DFT results

## RbInO2 (space group R-3m)
Boltzmann equation in r²SCAN results
relative coherence contribution to the lattice thermal conductivity at 300 K (BTE, r2SCAN): 2.09 %
anisotropy factor κ_lat(max)/κ_lat(min) at T = 300 K from the BTE with the r2SCAN meta-GGA: 1.60
κ_lat along the lowest-conductivity axis (T = 300 K, r²SCAN): 5.77 W/m·K
⟨Γ/ω⟩ (phonon BTE, r2SCAN, 300 K): 2.19 %
Tr(κL)/3 at 300 K from DFT (r2SCAN) and the Boltzmann transport equation: 8.09 W/m·K

## Be₂CaAs₂ (space group P-3m1)
Boltzmann equation in r²SCAN results
relative coherence contribution to the lattice thermal conductivity at 300 K (BTE, r2SCAN): 0.41 %
anisotropy factor κ_lat(max)/κ_lat(min) at T = 300 K from the BTE with the r2SCAN meta-GGA: 1.98
smallest eigenvalue of the κL tensor at 300 K (r2SCAN-BTE): 15.62 W/m·K
⟨Γ/ω⟩ (phonon BTE, r2SCAN, 300 K): 0.61 %
average κL (r2SCAN, 300 K): 25.81 W/m·K

## scheelite-type calcium molybdenum oxide (space group I4₁/a)
Boltzmann equation in r²SCAN results
relative coherence contribution to the lattice thermal conductivity at 300 K (BTE, r2SCAN): 10.88 %
anisotropy factor κ_lat(max)/κ_lat(min) at T = 300 K from the BTE with the r2SCAN meta-GGA: 1.09
κ_lat along the lowest-conductivity axis (T = 300 K, r²SCAN): 3.30 W/m·K
⟨Γ/ω⟩ (phonon BTE, r2SCAN, 300 K): 2.42 %
Tr(κL)/3 at 300 K from DFT (r2SCAN) and the Boltzmann transport equation: 3.50 W/m·K
lab value: thermal conductivity 3.97 W/(m K) (298 K)

## MgSeO3 (space group R-3)
Boltzmann equation in r²SCAN results
relative coherence contribution to the lattice thermal conductivity at 300 K (BTE, r2SCAN): 19.28 %
anisotropy factor κ_lat(max)/κ_lat(min) at T = 300 K from the BTE with the r2SCAN meta-GGA: 1.29
smallest eigenvalue of the κL tensor at 300 K (r2SCAN-BTE): 2.46 W/m·K
⟨Γ/ω⟩ (phonon BTE, r2SCAN, 300 K): 3.02 %
average κL (r2SCAN, 300 K): 2.7 W/m·K

## MgCu₂GeTe₄ (space group I-42m)
Boltzmann equation in r²SCAN+rVV10 results
relative coherence contribution to the lattice thermal conductivity at 300 K (BTE, r2SCAN): 1.00 %
anisotropy factor κ_lat(max)/κ_lat(min) at T = 300 K from the BTE with the r2SCAN meta-GGA: 1.28
smallest eigenvalue of the κL tensor at 300 K (r2SCAN-BTE): 5.22 W/m·K
⟨Γ/ω⟩ (phonon BTE, r2SCAN, 300 K): 1.30 %
average lattice thermal conductivity at 300 K (r2SCAN+rVV10): 6.19 W/m·K

## AuRbSe (space group Cmcm)
Boltzmann equation in r²SCAN+rVV10 results
relative coherence contribution to the lattice thermal conductivity at 300 K (BTE, r2SCAN): 9.79 %
anisotropy factor κ_lat(max)/κ_lat(min) at T = 300 K from the BTE with the r2SCAN meta-GGA: 3.29
smallest eigenvalue of the κL tensor at 300 K (r2SCAN-BTE): 0.46 W/m·K
⟨Γ/ω⟩ (phonon BTE, r2SCAN, 300 K): 5.47 %
average lattice thermal conductivity at 300 K (r2SCAN+rVV10): 0.90 W/m·K

## InAsSe (space group Pnma)
Boltzmann equation in r²SCAN+rVV10 results
relative coherence contribution to the lattice thermal conductivity at 300 K (BTE, r2SCAN): 1.00 %
anisotropy factor κ_lat(max)/κ_lat(min) at T = 300 K from the BTE with the r2SCAN meta-GGA: 11.46
smallest eigenvalue of the κL tensor at 300 K (r2SCAN-BTE): 0.94 W/m·K
⟨Γ/ω⟩ (phonon BTE, r2SCAN, 300 K): 1.40 %
Tr(κL)/3 at 300 K from DFT (r2SCAN) and the Boltzmann transport equation: 5.30 W/m·K

## Zn₂SrAs₂ (space group P-3m1)
Boltzmann equation in r²SCAN results
relative coherence contribution to the lattice thermal conductivity at 300 K (BTE, r2SCAN): 2.38 %
anisotropy factor κ_lat(max)/κ_lat(min) at T = 300 K from the BTE with the r2SCAN meta-GGA: 1.79
κ_lat along the lowest-conductivity axis (T = 300 K, r²SCAN): 3.28 W/m·K
⟨Γ/ω⟩ (phonon BTE, r2SCAN, 300 K): 2.09 %
Tr(κL)/3 at 300 K from DFT (r2SCAN) and the Boltzmann transport equation: 5.00 W/m·K